DFT results

* aqueous-phase scission of the silicon–oxygen bond in Si(OSiH₃)₂F-OSiH₃ (a molecular model for SiO₂) by H₂O₂ (whose oxygen–oxygen bond stays intact), 3 extra explicit H2O, [etchant] = 1 M, associative pathway: ωB97M-V/C-PCM//B3LYP-D4 (remark: this method missed its lab check) Gibbs free energy of the reactant complex relative to the separated reactants at 25 °C 31.3 kJ/mol, free energy of intermediate 1 (adduct) at 25 °C with respect to the separated reactants 71.2 kJ/mol, Gibbs free energy change from the isolated reactants to the second transition state (hydrogen transfer) at 25 °C 80.7 kJ/mol, free energy of intermediate 2 (an adduct) with respect to the isolated reactants at 25 °C 80.9 kJ/mol, Gibbs free energy change from the isolated reactants to transition state 3 (silicon–oxygen bond scission) at 25 °C 79.8 kJ/mol, Gibbs free energy of the product complex relative to the separated reactants at 25 °C 62.5 kJ/mol
* aqueous cleavage of the B-O bond of B(OH)2-OSi(OH)3 (a cluster model of borosilicate glass) by two HF, 3 additional explicit water molecules, 1 M preassociated etchant, associative pathway: ωB97M-V/C-PCM//B3LYP-D4 (remark: this method missed its lab check) Gibbs free energy of the reactant complex relative to the separated reactants at 25 °C 29.5 kJ/mol, Gibbs free energy of the first transition state (B-F bond formation and H transfer) relative to the separated reactants at 25 °C 50.9 kJ/mol, free energy of intermediate 1 (adduct) at 25 °C with respect to the separated reactants 14.3 kJ/mol, Gibbs free energy change from the isolated reactants to the second transition state (hydrogen transfer) at 25 °C 28.2 kJ/mol, free energy of intermediate 2 (an adduct) with respect to the isolated reactants at 25 °C 14.6 kJ/mol, free energy of TS3 with respect to the isolated reactants at 25 °C for B–O bond cleavage with 3 hydrogen transfers 42.0 kJ/mol
* the aqueous oxidation of the In-As bond of In(OH)2(H2O)-AsH2 (a cluster model of InAs) by Cl2, 3 further explicit waters, etchant at 1 mol/L, multistep oxidation: ωB97M-V/C-PCM//B3LYP-D4 (remark: this method missed its lab check; includes the metal's uptake of water; the metal may hold too few waters) Gibbs free energy of the reactant complex relative to the separated reactants at 25 °C -8.1 kJ/mol, Gibbs energy of the first transition state relative to the separated reactants (In-Cl forms, As-Cl forms and Cl-Cl breaks, 25 °C) 26.6 kJ/mol, Gibbs energy of the intermediate relative to the separated reactants (with the bond whole and a new group other than water on the metal after the oxidant has split, 25 °C) -243.5 kJ/mol, G(TS2) − ΣG(isolated reactants) for In–As bond breaking with 3 H transfers at 25 °C -225.6 kJ/mol, Gibbs free energy of the product complex relative to the separated reactants at 25 °C -326.4 kJ/mol
* Si–N bond cleavage in Si(OH)₃-NH₂ (silicon nitride cluster model) via acid hydrolysis with aqueous H₃O⁺, 2 extra explicit H2O, [etchant] = 1 M, associative pathway: ωB97M-V/SMD//B3LYP-D4 (remark: this method missed its lab check) Gibbs free energy of the reactant complex relative to the separated reactants at 25 °C -19.4 kJ/mol, Gibbs free energy change at 25 °C from the separated reactants to transition state 1 (Si-O bond-forming step) -14.6 kJ/mol, free energy of the adduct intermediate relative to the isolated reactants at 25 °C -27.2 kJ/mol, G(TS2) − ΣG(isolated reactants) for Si–N bond breaking with 4 H transfers at 25 °C 4.9 kJ/mol, Gibbs free energy of the product complex relative to the separated reactants at 25 °C -84.8 kJ/mol
* aqueous Si(OH)₃-NHCH₃ + HF₂⁻ reaction (Si–N cleavage, SiCN cluster model), 3 extra explicit H2O, [etchant] = 1 M, associative pathway: r2SCAN-D4/SMD//B3LYP-D4 (remark: this method missed its lab check) Gibbs free energy of the reactant complex relative to the separated reactants at 25 °C -16.0 kJ/mol, Gibbs free energy change at 25 °C from the separated reactants to transition state 1 (Si-F bond-forming step) 9.2 kJ/mol, free energy of the adduct intermediate relative to the isolated reactants at 25 °C -42.3 kJ/mol, Gibbs free energy of TS2 (Si–N bond cleavage) relative to the separated reactants at 25 °C -31.2 kJ/mol, Gibbs free energy of the product complex relative to the separated reactants at 25 °C -70.3 kJ/mol
* aqueous oxidation of the Si-Si bond of Si(GeH3)(SiH3)(OH)-SiH3 (a cluster model of SiGe) by HO2⁻, explicit solvation by 3 extra waters, 1 molar etchant, oxidation in more than one elementary step: r2SCAN-D4/SMD//B3LYP-D4 (remark: this method missed its lab check) Gibbs free energy of the reactant complex relative to the separated reactants at 25 °C -22.0 kJ/mol, Gibbs free energy change at 25 °C from the separated reactants to transition state 1 (Si-O bond-forming step) 16.3 kJ/mol, free energy of the adduct intermediate relative to the isolated reactants at 25 °C -8.5 kJ/mol, G_rel of TS2 (Si–O formation + Si–Si scission + O–O scission + H transfer, 25 °C, zero at isolated reactants) -16.9 kJ/mol, Gibbs free energy of the product complex relative to the separated reactants at 25 °C -524.2 kJ/mol
* cleavage of the Si–Si bond in the Si cluster model Si(SiH₃)₂(OH)-SiH₃ by aqueous HF₂⁻, 4 extra explicit H2O, [etchant] = 1 M, associative pathway: ωB97M-V/SMD//B3LYP-D4 (remark: this method missed its lab check) Gibbs free energy of the reactant complex relative to the separated reactants at 25 °C 21.3 kJ/mol, Gibbs free energy of the first transition state (Si-F bond formation and 2 H transfers) relative to the separated reactants at 25 °C 54.7 kJ/mol, free energy of intermediate 1 (adduct) at 25 °C with respect to the separated reactants 39.8 kJ/mol, Gibbs energy of the 2nd intermediate with respect to the infinitely separated reactants at 25 °C (bond ruptured, new group attached to the centre) 66.4 kJ/mol, Gibbs free energy of TS3 (2 H transfers) relative to the separated reactants at 25 °C 72.6 kJ/mol, Gibbs free energy of the product complex relative to the separated reactants at 25 °C -92.4 kJ/mol
* aqueous SiH(GeH₃)F-GeH₃ + OH⁻ reaction (Si–Ge cleavage, SiGe cluster model), 3 extra explicit H2O, [etchant] = 1 M, associative pathway: ωB97M-V/C-PCM//B3LYP-D4 (remark: this method missed its lab check) Gibbs free energy of the reactant complex relative to the separated reactants at 25 °C 36.3 kJ/mol, free energy of intermediate 1 (adduct) at 25 °C with respect to the separated reactants -32.8 kJ/mol, Gibbs free energy of TS2 (Si–Ge bond cleavage) relative to the separated reactants at 25 °C -26.9 kJ/mol, Gibbs energy of the 2nd intermediate with respect to the infinitely separated reactants at 25 °C (bond ruptured, new group attached to the centre) -34.2 kJ/mol, free energy of the third activated complex (H transfer) relative to the sum of the individual reactant free energies at 25 °C -26.6 kJ/mol, Gibbs free energy of the product complex relative to the separated reactants at 25 °C -105.1 kJ/mol
* the aqueous cleavage of the Si-N bond of Si(OH)2-NH in the ring Si(OH)2NH(SiH2NH)2 (a cluster model of silicon nitride) by water (helped by H3PO4), 3 further explicit waters, etchant at 1 mol/L, associative path: ωB97M-V/C-PCM//B3LYP-D4 (remark: this method missed its lab check) Gibbs free energy of the reactant complex relative to the separated reactants at 25 °C 11.1 kJ/mol, Gibbs free energy change at 25 °C from the separated reactants to transition state 1 (Si-O bond-forming step) 49.5 kJ/mol, free energy of intermediate 1 (adduct) at 25 °C with respect to the separated reactants 29.4 kJ/mol, free energy of intermediate 2 (an adduct) with respect to the isolated reactants at 25 °C 21.0 kJ/mol, free energy of the third activated complex (H transfer) relative to the sum of the individual reactant free energies at 25 °C 39.8 kJ/mol, Int3 adduct free energy vs. free reactants (25 °C) 26.9 kJ/mol
* aqueous cleavage of the Si-N bond of SiH-NH at a corner of the cage Si4(NH)6, whose other corners bear H (a cluster model of silicon nitride) by acid hydrolysis with H3O⁺, 3 extra explicit H2O, [etchant] = 1 M, associative pathway: r2SCAN-D4/SMD//B3LYP-D4 (remark: this method missed its lab check) Gibbs free energy of the reactant complex relative to the separated reactants at 25 °C -10.8 kJ/mol, free energy of intermediate 1 (adduct) at 25 °C with respect to the separated reactants -23.4 kJ/mol, G_rel of transition state 2 (H transfer and Si–N bond rupture, 25 °C, zero at the isolated reactants) -30.6 kJ/mol, Gibbs free energy of the product complex relative to the separated reactants at 25 °C -125.4 kJ/mol
* the aqueous cleavage of the Ge-Si bond of GeH2(SiH3)-SiH3 (a cluster model of SiGe) by HF2⁻ with NH4⁺, 3 further explicit waters, etchant at 1 mol/L, its parts already together, direct path with no adduct: ωB97M-V/SMD//B3LYP-D4 (remark: this method missed its lab check) Gibbs free energy of the reactant complex relative to the separated reactants at 25 °C 25.9 kJ/mol, Gibbs energy of activation Δ‡G at 25 °C referenced to the separated reactants (Ge–F bond making, Ge–Si bond breaking, hydrogen transfer) 165.0 kJ/mol, Gibbs free energy of the product complex relative to the separated reactants at 25 °C 22.8 kJ/mol
* the aqueous cleavage of the Si-Si bond of Si(SiH3)2(OH)-SiH3 (a cluster model of silicon) by HF2⁻ with NH4⁺, 3 further explicit waters, etchant at 1 mol/L, its parts already together, associative path: ωB97M-V/SMD//B3LYP-D4 (remark: this method missed its lab check) Gibbs free energy of the reactant complex relative to the separated reactants at 25 °C 25.4 kJ/mol, Gibbs free energy change at 25 °C from the separated reactants to transition state 1 (Si-F bond-forming step) 62.7 kJ/mol, free energy of the adduct intermediate relative to the isolated reactants at 25 °C 33.2 kJ/mol, Gibbs free energy of TS2 (Si–Si cleavage and H transfer) relative to the separated reactants at 25 °C 87.5 kJ/mol, Gibbs free energy of the product complex relative to the separated reactants at 25 °C -74.7 kJ/mol
* attack of HF(aq) that breaks the Si–N bond of Si(NHSiH₃)(NH₂)₂-NH₂ (a cluster representing silicon nitride), 3 extra explicit H2O, [etchant] = 1 M, associative pathway: DLPNO-CCSD(T)/CBS//B3LYP-D4 plus ωB97M-V/SMD solvation (remark: this method missed its lab check) Gibbs free energy of the reactant complex relative to the separated reactants at 25 °C 6.5 kJ/mol, Gibbs free energy change at 25 °C from the separated reactants to transition state 1 (Si-F bond-forming step) 14.4 kJ/mol, free energy of the adduct intermediate relative to the isolated reactants at 25 °C -44.8 kJ/mol, Gibbs free energy of TS2 (Si–N bond cleavage) relative to the separated reactants at 25 °C -28.6 kJ/mol, Gibbs free energy of the product complex relative to the separated reactants at 25 °C -94.4 kJ/mol
* the aqueous cleavage of the Ga-P bond of Ga(OH)2(H2O)-PH2 (a cluster model of GaP) by acid hydrolysis with H3O⁺, no further explicit waters, etchant at 1 mol/L, hydrolysis: LC-ωPBE-D3(BJ)/SMD//B3LYP-D4 (remark: this method missed its lab check; includes the metal's uptake of water; the metal may hold too few waters; with so few waters the separated reactants lie too high, so the etchant seems too reactive) Gibbs free energy of the reactant complex relative to the separated reactants at 25 °C -61.6 kJ/mol, Gibbs energy of the first transition state relative to the separated reactants (2 H transfers, 25 °C) 7.0 kJ/mol, ΔG(intermediate) vs. separated reactants (bond intact, no new ligand on the metal except H2O, 25 °C) -59.3 kJ/mol, Gibbs free energy of TS2 (Ga–P bond cleavage) relative to the separated reactants at 25 °C -43.2 kJ/mol, Gibbs free energy of the product complex relative to the separated reactants at 25 °C -50.0 kJ/mol
* cleavage of the Si–N bond in the silicon nitride model cluster Si(NH₂)₂(OH)-NHSiH₃ by aqueous HF₂⁻ in the presence of NH₄⁺, 3 additional explicit water molecules, 1 M preassociated etchant, associative pathway: ωB97M-V/SMD//B3LYP-D4 (remark: this method missed its lab check) Gibbs free energy of the reactant complex relative to the separated reactants at 25 °C 5.0 kJ/mol, Gibbs free energy change at 25 °C from the separated reactants to transition state 1 (Si-F bond-forming step) 25.7 kJ/mol, free energy of intermediate 1 (adduct) at 25 °C with respect to the separated reactants -31.1 kJ/mol, Gibbs free energy change from the isolated reactants to the second transition state (hydrogen transfer) at 25 °C -17.2 kJ/mol, free energy of intermediate 2 (an adduct) with respect to the isolated reactants at 25 °C -23.1 kJ/mol, TS3 free energy referenced to the free reactants (Si-F bond making, 25 °C) 5.1 kJ/mol
* aqueous cleavage of the Si-Si bond of Si(SiH3)(PH2)(OH)-SiH3 (a cluster model of silicon with phosphorus) by OH⁻, 3 extra explicit H2O, [etchant] = 1 M, associative pathway: DLPNO-CCSD(T)/CBS//B3LYP-D4 plus ωB97M-V/SMD solvation (remark: this method missed its lab check) Gibbs free energy of the reactant complex relative to the separated reactants at 25 °C -22.3 kJ/mol, Gibbs free energy change at 25 °C from the separated reactants to transition state 1 (Si-O bond-forming step) 46.3 kJ/mol, free energy of intermediate 1 (adduct) at 25 °C with respect to the separated reactants 1.7 kJ/mol, ΔG(TS2, Si–Si cleavage) vs. separated reactants at 25 °C 26.9 kJ/mol, Gibbs energy of the 2nd intermediate with respect to the infinitely separated reactants at 25 °C (bond ruptured, new group attached to the centre) 3.1 kJ/mol, free energy of the third activated complex (H transfer) relative to the sum of the individual reactant free energies at 25 °C 7.7 kJ/mol
* Ti–O bond cleavage by F⁻ in the titanium silicate cluster model Ti(OH)₃-OSi(OH)₃ in aqueous solution, 3 added explicit waters, c(etchant) = 1 mol/L, via initial addition of the new group to the metal: r2SCAN-D4/SMD//B3LYP-D4 (remark: this method missed its lab check; includes the metal's uptake of water; the metal may hold too few waters; forms with a further bridge, which can be much lower, were left out) Gibbs free energy of the reactant complex relative to the separated reactants at 25 °C -16.0 kJ/mol, Gibbs free energy change at 25 °C from the separated reactants to transition state 1 (Ti-F bond-forming step) -0.8 kJ/mol, free energy of intermediate 1 (bond not yet cleaved, new ligand other than water bound to the metal) at 25 °C with respect to the separated reactants -36.1 kJ/mol, ΔG(separated reactants → TS2) at 25 °C with 2 H transfers in TS2 2.2 kJ/mol, ΔG of the second intermediate vs. separated reactants (bond intact, new ligand other than H2O on the metal, 25 °C) -8.7 kJ/mol, Gibbs free energy change from the isolated reactants to transition state 3 (titanium–oxygen bond scission) at 25 °C -1.3 kJ/mol
* the aqueous oxidation of the Ge-H bond of Ge(GeH3)2(SiH3)-H (a cluster model of SiGe) by H2O2, 3 further explicit waters, etchant at 1 mol/L, one-step oxidation: PBE0-D3(BJ)/SMD//B3LYP-D4 (remark: this method missed its lab check) Gibbs free energy of the reactant complex relative to the separated reactants at 25 °C 25.2 kJ/mol, relative Gibbs free energy of the TS (separated reactants = 0, 25 °C, forms Ge-O and H-O, breaks Ge-H and O-O, transfers 4 H) 120.6 kJ/mol, Gibbs free energy of the product complex relative to the separated reactants at 25 °C -330.1 kJ/mol
* aqueous cleavage of the Si-O bond of Si(OCH3)2(CH2OC(O)(C(CH3)(=CH2)))-OCH3 by acid hydrolysis with H3O⁺, 3 extra explicit H2O, [etchant] = 1 M, associative pathway: LC-ωPBE-D3(BJ)/SMD//B3LYP-D4 (remark: this method missed its lab check; probably too high, as the hydronium must stay beside the bond) Gibbs free energy of the reactant complex relative to the separated reactants at 25 °C 15.2 kJ/mol, Gibbs free energy of the first transition state (Si-O bond formation and H transfer) relative to the separated reactants at 25 °C 67.0 kJ/mol, free energy of intermediate 1 (adduct) at 25 °C with respect to the separated reactants 54.7 kJ/mol, free energy of intermediate 2 (an adduct) with respect to the isolated reactants at 25 °C 53.2 kJ/mol, G_rel of transition state 2 (H transfer and Si–O bond rupture, 25 °C, zero at the isolated reactants) 65.9 kJ/mol, Gibbs free energy of the product complex relative to the separated reactants at 25 °C 12.2 kJ/mol
* Si–O bond cleavage in Si(OSiH₃)(OH)₂-OSiH₃ (SiO₂ cluster model) by HF₂⁻ and NH₄⁺ in aqueous solution, 3 additional explicit water molecules, 1 M preassociated etchant, associative pathway: ωB97M-V/C-PCM//B3LYP-D4 (remark: this method missed its lab check) Gibbs free energy of the reactant complex relative to the separated reactants at 25 °C 15.8 kJ/mol, Gibbs free energy change at 25 °C from the separated reactants to transition state 1 (Si-F bond-forming step) 54.8 kJ/mol, free energy of intermediate 1 (adduct) at 25 °C with respect to the separated reactants 36.6 kJ/mol, free energy of intermediate 2 (an adduct) with respect to the isolated reactants at 25 °C 42.6 kJ/mol, Gibbs free energy of the product complex relative to the separated reactants at 25 °C 20.4 kJ/mol
* GeH₂(GeH₃)-H oxidation at the Ge-H bond (Ge cluster model, oxidant: H₂O₂, solvent: water), concerted oxidation with 3 additional explicit waters, etchant concentration 1 mol L⁻¹: PBE0-D3(BJ)/SMD//B3LYP-D4 (remark: this method missed its lab check) Gibbs free energy of the reactant complex relative to the separated reactants at 25 °C 27.8 kJ/mol, relative Gibbs free energy of the TS (separated reactants = 0, 25 °C, forms Ge-O and H-O, breaks Ge-H and O-O, transfers 4 H) 131.0 kJ/mol, Gibbs free energy of the product complex relative to the separated reactants at 25 °C -336.3 kJ/mol
* SiF₂-Si bond cleavage on model Si(100) (edge of a Si10 cage, H caps, etchant: OH⁻, solvent: water), 3 extra explicit H2O, [etchant] = 1 M, associative pathway: PBE0-D3(BJ)/SMD//B3LYP-D4 (remark: this method missed its lab check) Gibbs free energy of the reactant complex relative to the separated reactants at 25 °C 35.2 kJ/mol, free energy of intermediate 1 (adduct) at 25 °C with respect to the separated reactants -41.0 kJ/mol, Gibbs energy of the 2nd intermediate with respect to the infinitely separated reactants at 25 °C (bond ruptured, new group attached to the centre) -32.2 kJ/mol, free energy of the third activated complex (H transfer) relative to the sum of the individual reactant free energies at 25 °C -27.8 kJ/mol, Gibbs free energy of the product complex relative to the separated reactants at 25 °C -117.8 kJ/mol
* oxidation of the Si-Si bond in the silicon cluster model SiH(OH)₂-SiH₃ by H₂O₂ in aqueous solution, explicit solvation by 3 extra waters, 1 molar etchant, oxidation in more than one elementary step: r2SCAN-D4/SMD//B3LYP-D4 (remark: this method missed its lab check) Gibbs free energy of the reactant complex relative to the separated reactants at 25 °C 9.7 kJ/mol, Gibbs free energy of the first transition state (Si-O bond formation and 3 H transfers) relative to the separated reactants at 25 °C 53.8 kJ/mol, free energy of the adduct intermediate relative to the isolated reactants at 25 °C 34.5 kJ/mol, ΔG‡ of TS2 measured from the separated reactants at 25 °C (Si–O formation with Si–Si and O–O scission and 2 H transfers) 45.3 kJ/mol, Gibbs free energy of the product complex relative to the separated reactants at 25 °C -533.9 kJ/mol
* Si–C cleavage reaction of SiF₃-CH(SiH₃)₂ (a cluster modeling SiC or SiCO) with HF in water, 3 extra explicit H2O, [etchant] = 1 M, associative pathway: LC-ωPBE-D3(BJ)/SMD//B3LYP-D4 (remark: this method missed its lab check) Gibbs free energy of the reactant complex relative to the separated reactants at 25 °C 29.6 kJ/mol, Gibbs free energy of the first transition state (Si-F bond formation and H transfer) relative to the separated reactants at 25 °C 32.8 kJ/mol, free energy of the adduct intermediate relative to the isolated reactants at 25 °C 8.4 kJ/mol, Gibbs energy of the second transition state relative to the separated reactants (Si-O forms, Si-C breaks and 2 H transfers, 25 °C) 148.8 kJ/mol, Gibbs free energy of the product complex relative to the separated reactants at 25 °C -59.9 kJ/mol